DFT results

r²SCAN+rVV10 run on cubic AlSb(110)/tetragonal Ba2CaWO6(112) finished: work of separation (WoS) = 1.17 J/m2, d_min (film–substrate) = 1.75 Å, interfacial dipole = 1.24 eV
r²SCAN+rVV10 run on P4/mmm FePt(101) on Fm-3m PtSn2(111) finished: work of separation (WoS) = 2.06 J/m2, d_min (film–substrate) = 2.66 Å, work function difference (FePt minus PtSn2) = 0.453 eV
r²SCAN+rVV10 run on double-layer ZrTiS4 finished: normal stiffness = 65.8 GPa/nm, interlayer sliding stiffness = 18.7 GPa/nm, vertical distance between the layers' facing surface atoms = 2.92 Å
r2SCAN run on Mg3Sn2O7 (Cmc21, no. 36), (001) slab (remark: may be polar) finished: surface energy = 1.69 J/m2
r²SCAN+rVV10 run on Cu3SnTe4 (I-42m, no. 121) finished: bulk modulus K = 58 GPa
r²SCAN+rVV10 run on V3Mo3Ge2 (R32, no. 155) finished: D_calc = 8.70 g/cc, decomposition energy (negative if stable) = -55 meV per atom, cohesive energy (E_coh) = 5.50 eV per atom, DOS at the Fermi level = 0.39 per eV per atom
r²SCAN+rVV10 run on Nb(110) on Ta2C(0001) (anti-CdI2 structure) finished: interfacial cleavage energy = 5.42 J/m2, work of adhesion (limited to the metal's work of cohesion) = 4.96 J/m2, θc = 0 degrees, interfacial spacing d = 2.44 Å
r²SCAN+rVV10 with HSE06 band edges run on orthorhombic MgB4(101) grown on cubic InP(110), lattice match 3 finished: barrier height for holes going from MgB4 to InP = 1.37 eV, barrier height for electrons going from InP to MgB4 = 0.663 eV
r²SCAN+rVV10 with HSE06 band edges run on orthorhombic GeS(001) grown on cubic ZrO2(110) finished: barrier height for holes going from GeS to ZrO2 = 2.35 eV, barrier height for electrons going from ZrO2 to GeS = -0.957 eV
r²SCAN+rVV10 with HSE06 band edges run on cubic RaF2(110) grown on cubic BaSe(100) finished: barrier height for holes going from RaF2 to BaSe = -3.46 eV, barrier height for electrons going from BaSe to RaF2 = 1.67 eV
r²SCAN+rVV10 run on cubic Na(110)/orthorhombic NiSb2(010) finished: work of separation (WoS) = 1.34 J/m2, d_min (film–substrate) = 2.70 Å, work function difference (Na minus NiSb2) = -1.79 eV
r2SCAN run on Y5ZrN6 (C2/m, no. 12) finished: bulk modulus K = 185 GPa